Simulation summary

Q: What does r2SCAN+rVV10 with HSE06 band edges give for an Ir(111) coating on CaZrO3(001)?
A: The n-type Schottky barrier is 2.33 eV.

Task: estimate the r2SCAN with HSE06 band edges result for the AlN(000-1)–CoSn2 interface (remark: this method failed its lab check).
Answer: n-type Schottky barrier 3.63 eV and p-type Schottky barrier 1.97 eV